Task: estimate the r2SCAN+rVV10 result for amorphous Al57Si23K20 oxide (remark: a learned potential made the glass; the cells have voids; this method failed its lab check; its conductivities tend to be low).
Answer: thermal conductivity at 100 K from Allen-Feldman theory 0.407 W/(m·K), thermal conductivity at 150 K from Allen-Feldman theory 0.573 W/(m·K), thermal conductivity at 200 K from Allen-Feldman theory 0.690 W/(m·K), thermal conductivity at 250 K from Allen-Feldman theory 0.775 W/(m·K), thermal conductivity at 400 K from Allen-Feldman theory 0.920 W/(m·K) and thermal conductivity at 500 K from Allen-Feldman theory 0.969 W/(m·K)

Task: estimate the r2SCAN result for a Zr-on-Si substitution (Zr_Si) in a-Si₃N₄ (site average, Fermi energy at the valence-band edge, reference phases ω-Zr and pure Si) (remark: the same calculation in HSE06 failed its lab check in oxides; a learned potential made the glass).
Answer: formation energy of the +1 charge state 0.45 eV, formation energy of the 0 charge state 0.31 eV and formation energy of the -1 charge state 2.89 eV